Cd2P3I (C2/c), conduction electrons by HSE06 + spin-orbit coupling → Seebeck coefficient α for a doping density of 1e+18/cm³ at 600 K -490 μV/K, Seebeck coefficient α for a doping density of 1e+19/cm³ at 600 K -296 μV/K, Seebeck coefficient α for a doping density of 1e+20/cm³ at 600 K -129 μV/K, Seebeck coefficient α for a doping density of 1e+21/cm³ at 600 K -66 μV/K
WSc6O12 (R-3) by r2SCAN meta-GGA → mean linear expansion coefficient α at 100 K 2.4 ppm/K, mean linear expansion coefficient α at 200 K 5.5 ppm/K, mean linear expansion coefficient α at 300 K 7.2 ppm/K, mean linear expansion coefficient α at 400 K 8.0 ppm/K, mean linear expansion coefficient α at 500 K 8.4 ppm/K, mean linear expansion coefficient α at 700 K 8.9 ppm/K
rock-salt BiHo by r2SCAN + spin-orbit coupling (remark: The undoped crystal's own electrons and holes change the coefficient by 10 μV/K or more up to 10²¹ per cm³ at 300 K, up to 10²¹ at 600 K and up to 10²¹ at 900 K, and the second set's often at heavier doping and lower temperature too. Those values, of which some even have their sign reversed, hang on the overlap, and on giving electrons and holes the same relaxation time. r2SCAN can close a real gap. In the DFT code and without spin-orbit coupling, HSE06 gives these bands no gap) → number density of carriers of each sign without doping at 300 K 6.3e+20 cm⁻³, number density of carriers of each sign without doping at 600 K 6.5e+20 cm⁻³, number density of carriers of each sign without doping at 900 K 6.7e+20 cm⁻³
RhFeCa3O6 (R-3c), evaluated at temperature T = 300 K by r2SCAN+U → median free path of the heat carriers 15 nm, median speed of heat-carrying phonons 3.6 km s⁻¹, median relaxation time of heat-carrying phonons 3.5 ps